DFT results

At the r²SCAN+U level, LaCoAsO6 [C2, No. 5] shows a magnitude of CQ(Co) of 153 MHz, a highest ν_NQR(Co) of 32.3 MHz, an arsenic electric field gradient (Vzz) of 2.89 ×10²¹ V/m², an asymmetry parameter η of the As EFG tensor of 0.13, a magnitude of CQ(As) of 21.7 MHz and a highest ν_NQR(As) of 10.9 MHz. At the DFT-r2SCAN level, TaNbFe [Ima2, No. 46] shows a magnitude of CQ(Nb) of 33.7 MHz, a highest ν_NQR(Nb) of 5.51 MHz, an iron electric field gradient (Vzz) of -0.71 ×10²¹ V/m² and an asymmetry parameter η of the Fe EFG tensor of 0.50. At the r²SCAN+rVV10 level, Cs2RuBr5Cl [I4mm, No. 107] shows a magnitude of CQ(Ru) of 218 MHz, a highest ν_NQR(Ru) of 65.5 MHz, a chlorine electric field gradient (Vzz) of 16.2 ×10²¹ V/m², an asymmetry parameter η of the Cl EFG tensor of 0.00, a magnitude of CQ(Cl) of 31.9 MHz and a highest ν_NQR(Cl) of 16.0 MHz. At the DFT-r2SCAN level, Ba2Mg(OH)6 [P2_1/c, No. 14] shows a magnitude of CQ(Mg) of 4.67 MHz and a highest ν_NQR(Mg) of 1.32 MHz. At the DFT-r2SCAN level, Mn2Pt5Ga [Pbam] shows a magnitude of CQ(Ga) of 19.6 MHz and a highest ν_NQR(Ga) of 9.80 MHz. At the DFT-r2SCAN level, Ca3NiZn [C2/m, No. 12] shows a magnitude of CQ(Zn) of 3.31 MHz and a highest ν_NQR(Zn) of 0.881 MHz. According to DFT-r2SCAN, Nb5Ge2Sb [I4/mcm, No. 140] has a magnitude of CQ(Sb) of 106 MHz and a highest ν_NQR(Sb) of 31.8 MHz. According to DFT-r2SCAN, LaAuIn [P-62m] has a magnitude of CQ(In) of 109 MHz and a highest ν_NQR(In) of 18.1 MHz.